Na(NH3)H (Cc, No. 9) by r2SCAN => theoretical Eg^dir 4.17 eV